Computed values

Task: estimate the PET-OMat-S (machine-learned potential) result for monoclinic Fe2Ir4Au3 [C2/m, No. 12].
Answer: atomic volume 15 Å³/atom

Task: estimate the DFT-r2SCAN result for cubic YGaCl6 [Fm-3m, No. 225].
Answer: νH 0.296, longitudinal sound speed in the polycrystalline material 5.452 km s⁻¹, transverse wave speed cT in a polycrystalline solid 2.937 km s⁻¹ and θD^el 310.8 K

Task: estimate the rVV10 result for C16H4F6P2S2 [P-1] (remark: doubtful: the cell isn't fully relaxed).
Answer: bulk modulus K 17 GPa

Q: What does rMS-RPBEl give for orthorhombic Ti5Cr [Cmmm, No. 65] (shear strain of +3% between the [001] and [010] directions)?
A: The DOS near EF (about ±0.2 eV) is 1.169 states/eV per atom.